| crystal | symmetry | case | functional | remark | result | experimental value |
|---|---|---|---|---|---|---|
| CrBiS₄ | - | sheet | DFT-PBEsol | - | D(E) averaged from about 0.4 eV below to about 0.4 eV above E_F 0.608 states/eV per atom; degree of spin polarisation around E_F 37.69 %; highest spin moment of any atom 2.147 Bohr magnetons | - |
| CdGaSbTe | R3m | - | DFT-PBEsol | - | atomic volume 31 A^3/atom | - |
| ScRhCoSi2 | C2 | -1% uniaxial strain along [100] | DFT-r2SCAN | - | maximum distance from Si to its first-shell neighbors 2.377 Å; average lateral strain 0.223 % | - |
| AgCa₂AlTe₄ | I-42m | - | r2SCAN+rVV10 | - | atomic volume 37 A^3/atom | - |
| NaTlZn2P2 | P-3m1 | - | DFT-PBEsol | - | density ρ 5.440 g cm⁻³; average nearest-neighbor distance 2.623 Å; length of lattice vector a 3.997 Å; c-axis length 9.267 Å; average of the 18 shortest interatomic distances from the Na site 3.444 Å | - |
| ScNi₂Ga₇ | I4/mmm | - | AM05 | - | D(E) averaged from about 0.2 eV below to about 0.2 eV above E_F 0.276 states/eV per atom | - |
| Ba₂ScBiSn₂O₉ | Cmmm | - | MS2 | doubtful: it includes the strain energy of another functional's geometry | formation energy from the elements -2.4 eV atom⁻¹ | - |
| LaFeN2 | P3121 | - | DFT-HSE06 | - | magnetization M 0.8 μB per atom | - |
| Cu₄Si | I4/m | -0.5% uniaxial strain parallel to [110] | DFT-r2SCAN | - | c-axis length 3.675 Å; density ρ 8.113 g cm⁻³; average nearest-neighbor distance 2.464 Å; shortest center-to-vertex distance in the Cu coordination polyhedron 2.462 Å; maximum distance from Cu to its first-shell neighbors 2.573 Å | unstrained Cu4Si (phase not stated): density = 7.53 g/cm³ |
| Cr₈Al | I4/mmm | +0.5% uniaxial strain parallel to [001] | PET-OMat-S (machine-learned potential) | - | atomic volume 12 A^3/atom | - |
| Pd3Au3In2 | Pmmm | -0.5% uniaxial strain along [001] | DFT-PBEsol | - | atomic volume 17 A^3/atom | - |
| La₂FeO₄ | Fmmm | - | CHGNet 0.3.0 (machine-learned potential) | - | bulk modulus B_0 130 GPa | - |